{"formula": "Li12BiSb3", "sg": "Pm-3m", "xc": "PBEsol+D3(BJ)", "remark": "doubtful: it includes the strain energy of another functional's geometry", "mixing energy relative to Li3Sb and Li3Bi in the Fm-3m structure [meV atom⁻¹]": 1.098}